Simulation summary

When Si(OH)3-SiH2PH2(aq) (before any attack on the bond shown by the dash) is calculated with B3LYP-D4/C-PCM, the Si–Si_LG distance (LG: leaving group) is 2.340 angstrom.
We ran HISS + transition-state theory with r²SCAN prefactors on interstitial hydrogen in amorphous indium tungsten oxide (In:W = 14:1) (156-atom sample no. 3) (remark: a learned potential made the glass; the activation energy is too high, to judge by measurements on In-Ga-Zn oxides) and found that its log10 diffusion coefficient (cm²/s) of the defect with charge +1 at T = 100 °C is -21.0, its log10 diffusion coefficient (cm²/s) of the defect with charge +1 at T = 200 °C is -16.9, its log10 diffusion coefficient (cm²/s) of the defect with charge +1 at T = 300 °C is -14.2 and its log10 diffusion coefficient (cm²/s) of the defect with charge +1 at T = 400 °C is -12.3.
We ran r²SCAN+rVV10 on a free-standing (001) film of 6 cation layers cut from monoclinic (P21/c) ZrO2 (2×1 cell, bare, doped with 1 Ta for Zr and 1 N for O per 54 Å² cell, dopants in the second cation layer) (remark: not checked against measurements) and found that its shortest interatomic distance between Ta and N is 1.91 angstrom and its mean bond-vector change far from the dopant atoms is 0.02 angstrom.
When Os on Ga's site in beta-Ga2O3 (space group C2/m) (charge +2, spin 3/2, on the Ga site with 6 O at a mean 2.00 Å, about Cs symmetry, nucleus: Ga with 4 O at 1.82 to 1.92 Å, 3.39 Å from the atom with the most spin) is calculated with DFT-HSE06 (remark: the isotropic part lacks core polarization), the ⁶⁹Ga isotropic hyperfine coupling is 9.43 MHz and the axial hyperfine coupling constant b of ⁶⁹Ga (with A∥ = a + 2b) is 1.28 MHz.
When a Ga atom (neighbours O at 1.85, 1.92, 1.93, 1.93 and 2.07 Å; nearest metal Ga at 2.88 Å; 2.37 Å from the defect) at interstitial H (charge +1; as a hydroxyl; nearest metals Zn at 2.4 Å, Ga at 2.4 Å, Ga at 2.5 Å, Zn at 2.6 Å and Ga at 2.7 Å) in amorphous Ga-Zn mixed oxide with a molar Ga-to-Zn ratio of 2:1 is calculated with HSE06 ΔSCF on r²SCAN geometries (remark: not checked against measurements; a learned potential made the glass; without the cell's charged background, about 0.2 eV higher per unit of positive charge), the EB(Ga 2p) − ⟨EB(Ga 2p, defect-free film)⟩ is -0.05 eV.
We ran RPBE on Ge at the [1-100](11-21) STGB in hcp Ru (tilt axis [1-100], boundary plane (11-21)) (one solute atom per 0.84 nm²) (remark: only its sign in r2SCAN was checked against measurements) and found that its ΔW_sep per solute atom (Rice-Wang), as-cleaved solute site, negative for embrittlement is -1.68 eV.
We ran DFT-r2SCAN on an extra In atom in amorphous Ta3N5 (charge +3, mean over cells) (remark: a learned potential made the glass) and found that its Bader atomic charge of In at the TS of the hop is 1.59 e, its total magnetisation at the diffusion saddle point is 0.0 μB, its first-neighbor distance of In at the saddle point for migration is 2.06 angstrom and its host strain energy at the saddle point of the hop is 4.36 eV.
We ran DD-PBE0 on HSE06 geometries on a Ga_Al-O_i pair in alpha-Al2O3 (charge +1, spin 1/2, about C1 symmetry, nucleus: O with 4 Al at 1.85 to 2.05 Å, 2.26 Å from the atom with the most spin) and found that its ¹⁷O isotropic hyperfine coupling constant is -27.8 MHz, its axial component of the ¹⁷O hyperfine tensor, (A∥ − A_iso)/2 is -18.2 MHz, its nuclear quadrupole coupling constant of ¹⁷O is 1.87 MHz and its spin-up minus spin-down electron count in the atom's Voronoi cell is 0.101 electrons.
When an In atom (bonded to 6 O; 2.66 Å from the defect) at interstitial H (charge +1; as a hydroxyl; nearest metals Zn at 2.4 Å, Zn at 2.4 Å, In at 2.5 Å, In at 2.6 Å and In at 2.7 Å) in amorphous mixed oxide of indium, gallium and zinc in the atomic proportions 2:1:3 is calculated with DFT-r2SCAN (remark: not checked against measurements; a learned potential made the glass; without the cell's charged background, about 0.2 eV higher per unit of positive charge; with the core hole its sign may differ), the initial-state In 1s core-level binding energy shift relative to the In average in the defect-free film is 0.23 eV and the initial-state In 1s core-level binding energy shift relative to the same atom in the defect-free structure is 0.15 eV.
We ran HSE06 on r²SCAN geometries on an O atom (bonded to 3 In and 1 Ga; 2.26 Å from the defect) at interstitial H (charge -1; as a hydroxyl; nearest metals Zn at 2.5 Å, In at 2.6 Å, In at 2.7 Å, In at 2.7 Å and In at 2.7 Å) in amorphous InGaZnO4 quenched at 3 K/ps (remark: such values missed their lab check; a learned potential made the glass; metals trap two of the electrons, and in HSE06 such forms are almost never as stable as charge +1; includes a lasting rearrangement of the glass) and found that its C_Q (e²qQ/h) of ¹⁷O is -3.94 MHz.
We ran RPBE ΔSCF on r²SCAN+rVV10 geometries on an N atom (in C4H12NSi; bonded to 2 C and Si, and to Ta of the surface) of reacted SiMe2(NMe2)2 (split into C4H12NSi (on Ta) and C2H6N (on Ta)) on bare θ-TaN(0001), ending in Ta (coverage 1.12 per nm²) (remark: not checked against measurements; the surface is metastable, as it has a lower form; other products may be lower) and found that its work-function-corrected N 1s BE shift (adsorbate-free surface Φ added) relative to N bonded to 2 C and Si in gas-phase Me2Si(NMe2)2 is 0.40 eV.
When an ordered monolayer of the phosphonic acid C4H11O3P (R-PO(OH)2 → RPO3H* + H*, R = butyl, H* on a surface anion) on bare tetragonal SrTiO3(001), SrO-ended (4.95 molecules per nm², 3 per cell) is calculated with optB88-vdW on rev-vdW-DF2 geometries (remark: this kind of calculation missed its lab check; such changes were mostly too negative), the surface-dipole contribution to the work function change on coating (vacuum-level step, no band bending) is 2.00 eV.
We ran r²SCAN + T-matrix and Boltzmann transport on Au_i in zinc blende GaAs (charge +1, no free-carrier scattering, 1e20 defects/cm³) (remark: this method missed its lab check on dopants that give free carriers; the defect's scattering is probably a little low) and found that its LTC at 300 K with the defect modelled as massless and altering only the interatomic force constants is 19.6 W/(m·K).
When AlCl2F adsorbate on D0₂₃-type ZrAl3(110), Al termination is calculated with optB88-vdW//rev-vdW-DF2 (remark: the same calculation in rev-vdW-DF2 missed its lab check), the energy of adsorption (negative = exothermic) is -2.30 eV and the formation energy w.r.t. Al(s) + HCl(g) + HF(g) + H2(g) is -5.85 eV.
We ran LAK on r²SCAN geometries on an O atom (bonded to 1 In and 3 Zn; 2.28 Å from the defect) at an O vacancy (charge +2; the missing O was bonded to 4 Zn; nearest metals Zn at 1.5 Å, Zn at 1.9 Å, Zn at 2.8 Å, Zn at 2.9 Å and Zn at 3.0 Å) in amorphous In-Zn mixed oxide with a molar In-to-Zn ratio of 1:3 (remark: such values missed their lab check; a learned potential made the glass; includes a lasting rearrangement of the glass; the sign means little, as η is near 1) and found that its C_Q (e²qQ/h) of ¹⁷O is -3.43 MHz.
We ran DFT-r2SCAN on P_S in sphalerite (ZnS) (charge -1, Td symmetry, atom: the defect's P, with 4 Zn as neighbours) and found that its single-atom spring constant k_max along the stiffest direction with all other atoms clamped is 14.2 eV/Å², its middle eigenvalue of the on-site force-constant matrix with all other atoms held fixed is 14.2 eV/Å² and its lowest eigenvalue of the single-atom Hessian (all other atoms frozen) is 14.2 eV/Å².
When the reactant complex of the gas-phase protolysis SiCl(OH)3 + H2O → Si(OH)4 + HCl (singlet) is calculated with ωB97X-D3(BJ), the r_Si–Cl (bond cleaved in the reaction) is 2.04 angstrom, the Mayer bond order of the Si–Cl bond broken in the reaction is 1.17, the r_H–O (bond cleaved in the reaction) is 0.97 angstrom, the Mayer bond order of the H–O bond broken in the reaction is 0.98, the Si–O distance (bond formed in the reaction) is 3.42 angstrom and the MBO of the Si–O bond that forms in the reaction is 0.04.
When SiHI2 adsorbed on Si-terminated tetragonal WSi2(112) precovered with 14.5 F per nm² (1.24 nm² cell) is calculated with RPBE//rev-vdW-DF2 (remark: the same calculation in rev-vdW-DF2 missed its lab check on clean surfaces; the surface itself rearranges; the layer rearranges into a higher form than its reference, and a lower one may exist; the layer has a lower arrangement that the search missed; may include a further rebuilding of the surface), the E_f [HI(g)/SiH4(g)/H2(g) reference] is -0.25 eV.
When F at a vacancy trap on the Ta sublattice of Ta2AlC (space group P63/mmc, #194) (F next to 3 Al and 1 Ta, including the vacancy's formation, F taken from HF with release of H2, removed Ta referred to the pure element) is calculated with DFT-r2SCAN (remark: not checked against measurements), the solution energy E_sol excluding zero-point energy is 2.84 eV and the ZPE-corrected solution energy is 2.77 eV.
When V_Mo⁰ in Mo3Si (space group Pm-3n, #223) is calculated with RPBE on r²SCAN geometries (remark: not checked against measurements), the formation energy referenced to bulk Mo is 2.03 eV.
When the (100) surface of body-centred tetragonal (P42/mnm) AlN (with water at a chemical potential of -1.0 eV from a free molecule's energy at 0 K, lowest termination found) is calculated with r²SCAN+rVV10 (remark: this method missed its lab check), the surface energy is -0.40 J/m2.
When SiH3CH3* → SiH2CH3* + H* on the Si-terminated tetragonal MoSi2(112) surface with 6.5 CH3/nm² preadsorbed (1.24 nm² cell) is calculated with r²SCAN+rVV10//rev-vdW-DF2 (remark: the same calculation in rev-vdW-DF2 missed its lab check on clean surfaces' barriers; the surface itself rearranges; the layer rearranges into a lower form than its reference; the layer has a lower arrangement that the search missed; the barrier may be far too high, as the path may not begin at the reactant's lowest pose; counts from the reactant's rearranged layer; the top may be too high, as its layer is in a higher form than the reactant's; may include a further rebuilding of the surface; the barrier may be far too high, as the top wasn't joined to the reactant; no saddle, as the path falls straight to the products), the energy of the highest point on the proposed path relative to the adsorbed reactant is 0.70 eV.
We ran RPBE//rev-vdW-DF2 on the reaction Rh(acac)(cod)* → Rh(acac)* + cod* on Rh(111) precovered with 5.1 O per nm² (1.57 nm² cell, acac: acetylacetonate, cod: 1,5-cyclooctadiene) (remark: the barrier may be far too high, as the path may not begin at the reactant's lowest pose; any barrier to entering the layer is left out; only an estimate, as no saddle converged) and found that its ETS − E(gas-phase reactant) is 3.72 eV.
We ran r²SCAN molecular dynamics on the recoil ejection of HfF from the surface of hydroxylated monoclinic HfO2(001), with 7.6 bridging OH per nm², then modified (added HF: 5.7 per nm²) (kick along the outward normal to the group HfF as a whole, which has 5 Hf-O and 1 Hf-F bonds to the surface and whose Hf lies 1.93 Å below the highest atom, 1.06 nm² cell at 0 K, one trajectory after a recoil of 13.02 eV, the departing fragment being the kicked atoms with any ligands that hung on them, less any that have broken away) (remark: may be off, as the trajectory didn't conserve energy well) and found that its drag-back force on the escaping fragment at 14.8 fs is 5.66 eV/Å, its drag-back force on the escaping fragment at 31.3 fs is 4.89 eV/Å, its drag-back force on the escaping fragment at 50.8 fs is 4.60 eV/Å, its drag-back force on the escaping fragment at 73.3 fs is 4.56 eV/Å, its drag-back force on the escaping fragment at 103.3 fs is 2.11 eV/Å and its drag-back force on the escaping fragment at 148.3 fs is 0.40 eV/Å.
We ran DFT-r2SCAN on an O atom (neighbours Zn at 2.05 Å (which has 4 O), In at 2.09 Å (4 O), In at 2.11 Å (5 O); 2.55 Å from the defect) at an O vacancy holding two H (charge 0; as two H on metals; the missing O was bonded to 2 In and 1 Zn; nearest metals Zn at 1.8 Å, In at 1.9 Å, In at 2.4 Å, In at 3.1 Å and Zn at 3.6 Å) in amorphous In-Zn oxide (In:Zn = 1:2) (remark: not checked against measurements; a learned potential made the glass; with the core hole its sign may differ) and found that its initial-state O 1s core-level binding energy shift relative to the O average in the defect-free film is 0.46 eV and its initial-state O 1s core-level binding energy shift relative to the same atom in the defect-free structure is 0.61 eV.
We ran DFT-r2SCAN on an Al_Si-B_Si pair in 4H-SiC (in its lowest form at each charge) (remark: the pair may not be bound; not checked against measurements) and found that its lowest eigenvalue of the elastic dipole tensor in charge state -2, with the Fermi level at the VBM (positive for lattice expansion) is -6.4 eV, its elastic dipole tensor, middle principal component, q = -2, EF at VBM, positive if the defect expands the lattice is -5.6 eV and its largest principal elastic dipole component, q = -2, Fermi level referenced to and set at the VBM (positive sign for lattice dilation) is 2.3 eV.
When the transition state for F penetration into the Si-terminated NiSi2(111) surface (the most weakly bound atom of an adsorbed layer of 5.9 F atoms/nm² (3 per cell), with the others left on the surface, between its most stable site up to 2.58 Å deep and that 2.58 to 5.16 Å deep) is calculated with rev-vdW-DF2 (remark: a whole plane shifted sideways, so it may depend on the slab's size), the wavenumber ν̃ of the lower of two localised F modes across the path in a static lattice is 288 cm^-1 and the ν⊥(F) (higher of two modes perpendicular to the path, fixed host) is 423 cm^-1.
We ran r²SCAN+rVV10 on the ligand transfer F* + Zn(CH3)2 → CH3* + ZnF(CH3), which hands CH3 to the added Al atom (originally bonded to 5 F) on α-AlF3(01-12) decorated with a single added AlF3 unit (1.92 nm² cell) (remark: not checked against measurements) and found that its energy of the deepest well located, relative to the separated reactants is -1.80 eV and its reaction energy from the most strongly bound state found to the separated products is 2.49 eV.
When a surface O atom (bonded to H and 2 La, and to Ta of the adsorbate; donating an H bond to O; 0.1 Å above the adsorbate-free surface's top heavy atom) beside the adsorbed product of the step O-H* + Ta(NMe2)5 → O-Ta(NMe2)4* + HNMe2 on La2O3(0001) (hexagonal, hydroxylated, 10.0 OH/nm²) (coverage 0.83 per nm²) is calculated with PBEsol ΔSCF on r²SCAN+rVV10 geometries (remark: its lab check passed, but had no case like this; one of several forms of this termination; the surface is metastable, as it has a lower form; the product may have lower forms; a little less sure, as it converged slowly), the binding energy Eb of the oxygen 1s level with respect to the vacuum level of the surface without adsorbates (calibrated to one measured line) is 534.63 eV.
We ran HSE06 on r²SCAN+rVV10 geometries on polar orthorhombic (Pca21) HfO2 with La on 6.25% of the cation sites, compensating vacancies on 1.56% of the O sites and uncompensated vacancies on 1.56% of the O sites (stress-free, one quasi-random Hf30La2O62 cell, uniform polarization reversal through the tetragonal structure) (remark: the tetragonal structure is distorted) and found that its theoretical band gap (at the transition state) is 1.67 eV.
We ran DD-PBE0 on HSE06 geometries on a La_Zr-Ta_Hf pair in ordered Hf0.5Zr0.5O2 (space group Pc, #7) (polar orthorhombic phase, Hf and Zr in alternate (001) planes, charge +1, spin 1/2, about C1 symmetry, nucleus: Ta with 7 O at 1.93 to 2.24 Å, part of the defect, 5.12 Å from the atom with the most spin) (remark: a lower, rearranged state exists) and found that its spin-up minus spin-down electron count in the atom's Voronoi cell is 0.000 electrons.
We ran DD-r²SCAN on a Li_Ga-Li_i pair in wurtzite GaN (in its lowest form at each charge) (remark: not checked against measurements) and found that its relaxation volume ΔV_rel of the 0 charge state is 5.7 Å^3, its dE_f/dε for biaxial strain in the (001) plane, tension positive, q = 0 is -158 meV/%, its strain derivative of the defect formation energy for uniaxial stress along [100] (tensile strain positive), charge state 0, minimum over defect orientations is -61 meV/% and its strain sensitivity of the defect formation energy under [100] uniaxial tensile stress, signed maximum over orientations (q = 0) is -37 meV/%.